Calculations on a surface Si atom (bonded to 3 N, and to N of the adsorbate; 0.2 Å below the adsorbate-free surface's top heavy atom) beside intact adsorbed SiMe3(NHSiMe3) on bare (0001) β-Si$_{3}$N$_{4}$ (adsorbate coverage of 0.67 per nm²) with r²SCAN+rVV10 (remark: the surface is metastable, as it has a lower form; at best metastable, as a reacted form is lower) yield a shortest Si–N bond length of 1.63 Å, a Si-N bond length (max) of 1.82 Å and an interatomic distance of the Si-N bond (substrate to adsorbate) of 1.89 Å.